Calculated properties

HSE06 on r²SCAN geometries run on amorphous 3:2:1 indium-gallium-zinc oxide, In atom (bonded to 6 O; to 5 O without the defect; 2.66 Å from the defect) at an O vacancy (charge 0; the missing O was bonded to 1 In and 2 Ga; nearest metals Ga at 1.5 Å, Ga at 1.7 Å, In at 2.7 Å, Ga at 3.3 Å and Zn at 3.6 Å) (remark: such values missed their lab check, which had only other elements; a learned potential made the glass) finished: quadrupole coupling C_Q of ¹¹⁵In = 240 MHz
LAK on r²SCAN geometries run on amorphous indium-gallium oxide (3:1 In:Ga), In atom (bonded to 5 O; 3.47 Å from the defect) at an O vacancy (charge +2; the missing O was bonded to 4 In; nearest metals In at 2.5 Å, In at 2.6 Å, In at 2.7 Å, In at 2.8 Å and Ga at 2.9 Å) (remark: such values missed their lab check, which had only other elements; a learned potential made the glass) finished: quadrupole coupling C_Q of ¹¹⁵In = -144 MHz
r²SCAN run on amorphous InGaZnO4 quenched at 270 K/ps, In atom (bonded to 5 O; to 4 O without the defect; 3.96 Å from the defect) at an O vacancy with one H 4.6 Å away (charge +1; as H on metal; the missing O was bonded to 1 In and 3 Zn; the metals nearest to the vacant site are Zn at 1.9 Å, Zn at 2.3 Å, In at 2.6 Å, Zn at 2.9 Å and Ga at 3.2 Å) (remark: such values missed their lab check, which had only other elements; a learned potential made the glass; includes a lasting rearrangement of the glass) finished: quadrupole coupling C_Q of ¹¹⁵In = -316 MHz, field-gradient asymmetry η = 0.72
HSE06 on r²SCAN geometries run on amorphous 1:1:2 indium-gallium-zinc oxide, In atom (bonded to 5 O; to 6 O without the defect; 3.72 Å from the defect) at interstitial H (charge -1; as H on metal; nearest metals Zn at 1.6 Å, In at 1.9 Å, Ga at 2.5 Å, Ga at 3.0 Å and Ga at 3.4 Å) (remark: such values missed their lab check, which had only other elements; a learned potential made the glass; usually not the lowest form at this charge; includes a lasting rearrangement of the glass) finished: quadrupole coupling C_Q of ¹¹⁵In = -252 MHz
LAK on r²SCAN geometries run on amorphous indium-gallium oxide (2:1 In:Ga), In atom (bonded to 6 O; 3.31 Å from the defect) at an O vacancy holding one H (charge +1; as H on metal; the missing O was bonded to 1 In and 2 Ga; nearest metals Ga at 1.8 Å, Ga at 2.0 Å, In at 2.6 Å, In at 3.3 Å and In at 3.3 Å) (remark: such values missed their lab check, which had only other elements; a learned potential made the glass) finished: quadrupole coupling C_Q of ¹¹⁵In = 116 MHz
LAK on r²SCAN geometries run on amorphous In-Ga oxide (In:Ga = 1:2), In atom (bonded to 6 O; 3.21 Å from the defect) at interstitial H (charge -1; as a hydroxyl; nearest metals Ga at 2.4 Å, Ga at 2.5 Å, Ga at 2.8 Å, In at 2.9 Å and In at 3.2 Å) (remark: such values missed their lab check, which had only other elements; a learned potential made the glass; metals trap two of the electrons, and in HSE06 such forms are almost never as stable as charge +1; includes a lasting rearrangement of the glass) finished: quadrupole coupling C_Q of ¹¹⁵In = 240 MHz
HSE06 on r²SCAN geometries run on amorphous indium-gallium oxide (1:1 In:Ga), In atom (bonded to 5 O; 2.75 Å from the defect) at interstitial H (charge +1; as a hydroxyl; nearest metals Ga at 2.3 Å, Ga at 2.5 Å, In at 2.7 Å, In at 2.8 Å and Ga at 3.3 Å) (remark: such values missed their lab check, which had only other elements; a learned potential made the glass; includes a lasting rearrangement of the glass) finished: quadrupole coupling C_Q of ¹¹⁵In = 135 MHz
r²SCAN with semicore states run on amorphous In-Ga-Zn oxide (In:Ga:Zn = 1:2:1), In atom (bonded to 6 O at 2.07 to 2.38 Å), defect-free, quenched sample 5 (remark: such values missed their lab check, which had only other elements; a learned potential made the glass) finished: quadrupole coupling C_Q of ¹¹⁵In = 272 MHz
r²SCAN run on amorphous indium-zinc oxide (1:1 In:Zn), In atom (bonded to 4 O; 2.68 Å from the defect) at an O vacancy holding two H (charge 0; as two H on metals; the missing O was bonded to 3 In and 1 Zn; nearest metals Zn at 1.9 Å, In at 2.1 Å, In at 2.2 Å, In at 2.8 Å and In at 3.0 Å) (remark: such values missed their lab check, which had only other elements; a learned potential made the glass) finished: quadrupole coupling C_Q of ¹¹⁵In = 215 MHz, field-gradient asymmetry η = 0.45
LAK on r²SCAN geometries run on amorphous In-Ga-Zn oxide (In:Ga:Zn = 3:1:1), In atom (bonded to 5 O at 2.07 to 2.18 Å), defect-free, quenched sample 5 (remark: such values missed their lab check, which had only other elements; a learned potential made the glass) finished: quadrupole coupling C_Q of ¹¹⁵In = 244 MHz
HSE06 on r²SCAN geometries run on amorphous indium-zinc oxide (1:2 In:Zn), In atom (bonded to 4 O; to 5 O without the defect; 3.43 Å from the defect) at interstitial H (charge +1; as a hydroxyl; nearest metals Zn at 2.2 Å, In at 2.5 Å, In at 2.7 Å, Zn at 2.8 Å and Zn at 2.9 Å) (remark: such values missed their lab check, which had only other elements; a learned potential made the glass) finished: quadrupole coupling C_Q of ¹¹⁵In = 265 MHz
r²SCAN run on amorphous indium-zinc oxide (2:1 In:Zn), In atom (bonded to 6 O; 2.94 Å from the defect) at interstitial H (charge -1; as a hydroxyl; nearest metals Zn at 2.4 Å, In at 2.6 Å, In at 2.7 Å, Zn at 2.8 Å and In at 2.9 Å) (remark: such values missed their lab check, which had only other elements; a learned potential made the glass; it may ionize in a larger cell; metals trap two of the electrons, and in HSE06 such forms are almost never as stable as charge +1; includes a lasting rearrangement of the glass) finished: quadrupole coupling C_Q of ¹¹⁵In = -255 MHz, field-gradient asymmetry η = 0.04
LAK on r²SCAN geometries run on amorphous 3:1:2 indium-gallium-zinc oxide, In atom (bonded to 6 O and 1 H; to 6 O without the defect; 2.35 Å from the defect) at interstitial H (charge -1; as H on metal; nearest metals Ga at 1.7 Å, In at 1.9 Å, In at 2.3 Å, Zn at 3.2 Å and Ga at 3.5 Å) (remark: such values missed their lab check, which had only other elements; a learned potential made the glass; usually not the lowest form at this charge) finished: quadrupole coupling C_Q of ¹¹⁵In = -173 MHz
LAK on r²SCAN geometries run on amorphous In-Zn oxide (In:Zn = 5:1), In atom (with a share of the trapped electrons; neighbours O at 2.13, 2.15, 2.34 and 2.54 Å; nearest metal In at 2.93 Å; 1.7 Å from the defect) at an O vacancy holding one H (charge -1; as H on metal; the missing O was bonded to 3 In; nearest metals In at 1.7 Å, In at 1.9 Å, In at 2.3 Å, Zn at 3.0 Å and In at 3.8 Å) (remark: such values missed their lab check, which had only other elements; a learned potential made the glass; it may ionize in a larger cell; metals trap two of the electrons, and in HSE06 such forms are almost never as stable as charge +1; the sign means little, as η is near 1) finished: quadrupole coupling C_Q of ¹¹⁵In = -319 MHz, field-gradient asymmetry η = 0.84
HSE06 on r²SCAN geometries run on amorphous 2:3:1 indium-gallium-zinc oxide, In atom (bonded to 5 O; to 6 O without the defect; 3.58 Å from the defect) at interstitial H (charge -1; as a hydroxyl; nearest metals Zn at 2.4 Å, Ga at 2.6 Å, In at 2.7 Å, In at 2.8 Å and Ga at 3.0 Å) (remark: such values missed their lab check, which had only other elements; a learned potential made the glass; it may ionize in a larger cell; metals trap two of the electrons, and in HSE06 such forms are almost never as stable as charge +1) finished: quadrupole coupling C_Q of ¹¹⁵In = -326 MHz
LAK on r²SCAN geometries run on amorphous 5:1:6 indium-gallium-zinc oxide, In atom (bonded to 5 O at 2.08 to 2.19 Å) (the lower in coupling of 2 such), pristine, quenched model 6 (remark: such values missed their lab check, which had only other elements; a learned potential made the glass) finished: quadrupole coupling C_Q of ¹¹⁵In = 42 MHz